Calculated properties

At the r²SCAN+D3(BJ) level, AsPO4 (Cmcm) (remark: without LO-TO splitting) shows a top optical phonon of 1094 cm-1.

At the GGA-PBEsol level, Sc3C2 (P-3m1) (remark: without LO-TO splitting) shows a top optical phonon of 596 cm-1.

At the r²SCAN level, TaPt5 (C2/m) ((001) in-plane biaxial strain of -1.5%) (remark: without LO-TO splitting) shows a top optical phonon of 185 cm-1.

At the PBEsol+D3 level, Cs3AuBr2 (I4/mmm) (same cell size and shape as Cs3AuI2) (remark: without LO-TO splitting) shows a top optical phonon of 76 cm-1.

According to GGA-PBEsol, LiYS2 (R-3m) (remark: without LO-TO splitting) has a top optical phonon of 308 cm-1.

At the PET-OMat-S (machine-learned potential) level, Ag2HgSiSe3Te (Cm) (+1.5% (001) biaxial strain, out-of-plane dimension fixed) (remark: without LO-TO splitting) shows a top optical phonon of 359 cm-1.

At the GGA-PBEsol level, CsCl-type AuMg (remark: without LO-TO splitting) shows a top optical phonon of 206 cm-1.

At the PET-MAD-S 1.6 (machine-learned potential) level, rock salt stannous telluride (Fm-3m) (under uniaxial strain of +2% in the [110] direction) (remark: without LO-TO splitting) shows a top optical phonon of 20 cm-1. When unstrained SnTe (rock salt, Fm-3m) is measured, the zone-centre TO phonon is 3.2 meV (4 K).

According to r²SCAN, CdPb2S3 (Immm) ((001) in-plane biaxial strain of -1.6%) (remark: without LO-TO splitting) has a top optical phonon of 237 cm-1.

According to vdW-DF2, In2GaTe3 (P-3m1) (remark: without LO-TO splitting) has a top optical phonon of 108 cm-1.

At the PET-MAD-S 1.6 (machine-learned potential) level, Al5N2P3 (R3m) (remark: without LO-TO splitting) shows a top optical phonon of 726 cm-1.

According to WC, NbCoPd (Imm2) (remark: without LO-TO splitting) has a top optical phonon of 237 cm-1.

According to GGA-PBEsol, ZrRhPdAl (F-43m) (remark: without LO-TO splitting) has a top optical phonon of 256 cm-1.

According to HSE, YCoBN (P4/nmm) (remark: without LO-TO splitting) has a top optical phonon of 893 cm-1.

According to HSE, PdNiF6 (R-3) (+1.5% shear strain between [0001] and [11-20]) (remark: without LO-TO splitting) has a top optical phonon of 603 cm-1.

According to SevenNet-0 (machine-learned potential), BaZn2GeSi (I4mm) (remark: without LO-TO splitting) has a top optical phonon of 216 cm-1.